Calculated properties

With DFT (r2SCAN), we obtain for the (001) surface of Hf2Pt3 in I4/mmm (21.8 Å film) a density of states within about 0.2 eV of the Fermi energy of 0.618 states/eV per atom.
With mBEEF, we obtain for ordered Mg0.25Zn0.75Pd in P4/mmm, #123 (remark: doubtful: it includes the strain energy of another functional's geometry) an E_form of -0.67 eV/atom.
Calculations on an Al-on-Ni substitution (Al_Ni) in CuNi4Ta in F-43m, #216 (1 in 16) with SevenNet-0 (machine-learned potential) yield a substitutional energy of -1.08 eV.
With r2SCAN+D3(BJ)-ATM, we obtain for a neutral Si-site vacancy (v_Si) (10-fold site) in ordered Hf0.5Ti0.5V4Si3 in C2, #5 (32-atom cell) a density of states within about 0.4 eV of the Fermi energy of 0.778 states/eV per atom.
With hybrid DFT (HSE06), we obtain for Sc2AsTe in R-3m, #166 a density of states within about 0.2 eV of the Fermi energy of 0.376 states/eV per atom and an avg. Fermi velocity v_F of 5.776 10⁵ m/s.
With r2SCAN+SOC, we obtain for a neutral In-site vacancy (V_In) (next to 1 N) in ordered In1.5Ga1.5N2As in Cm, #8 (36-atom cell) a density of states within about 0.4 eV of the Fermi energy of 0.114 states/eV per atom.
With DFT-PBEsol, we obtain for the (11-20) face of ordered Ga0.75Al0.25P0.75Sb0.25 in R3m, #160 (6.0 Å film) an ionisation energy of 5.15 eV.
Calculations on the (110) face of In2Co3O8 in C2/m, #12 (4.9 Å film) with HISS yield a largest on-site spin moment of 2.295 μ_B.
Calculations on a Pd-on-Pt substitution (Pd_Pt) (site 2 of 2) in D0a Pt3Nb (1 in 24) with DFT (r2SCAN) yield a substitutional energy of 0.27 eV.
Calculations on the (110) surface of SrCaGe in F-43m (13.0 Å film) with DFT (r2SCAN) yield an ionisation energy of 3.17 eV.
With BLYP, we obtain for the (100) face of ZnAuNi2 in I-4m2, #119 (5.6 Å film) a density of states within about 0.2 eV of the Fermi energy of 1.248 states/eV per atom.
Calculations on a P-on-Te substitution (P_Te) (site 1 of 4) in PtSTe in Pm, #6 (1 in 8) with r2SCAN+SOC yield a density of states within about 0.4 eV of the Fermi energy of 0.249 states/eV per atom.
With DFT-PBEsol, we obtain for a Co-on-Mn substitution (Co_Mn) in MnTaB4 in P6/mmm, #191 (1 in 8) a length of lattice vector a of 3.054 Å, a lattice constant c of 6.058 Å, a ⟨d⟩ from the doped site to its 12 NNs of 2.232 Å and a volume change per atom of -0.538 %.
With hybrid DFT (HSE06), we obtain for N substituting for S in NiAs-type NbS in P63/mmc (1 in 18) a substitutional energy of 1.12 eV.
With DFT-PBEsol, we obtain for LiSbSe2 in I4_1/amd, #141 a bulk elastic modulus of 50 GPa.
With DFT (r2SCAN), we obtain for a Pb-on-In substitution (Pb_In) in In2Zr9Sc in P4/mmm, #123 (1 in 4) a length of lattice vector a of 4.495 Å, a lattice constant c of 13.56 Å, a ⟨d⟩ from the doped site to its 12 NNs of 3.187 Å and a volume change per atom of 0.396 %.